Formula & Space group & Case & Method & DOS within ~0.4 eV of E$_F$ [states/eV per atom] \\
\hline
orthorhombic ordered FeCoPd$_2$As$_{0.5}$P$_{1.5}$ & Fmm2 & - & AM05 & 0.659 \\
rhombohedral N8 Sc3 Ti5 & R$\bar{3}$m & - & r2SCAN+rVV10 & 0.341 \\
W3B & Cmcm & - & DFT-PBEsol & 0.530 \\
hexagonal Ag3 Pd1 & P6$_3$/mmc & neutral vacancy on the palladium sublattice (VPd), 24-site supercell & DFT-HSE06 & 0.222 \\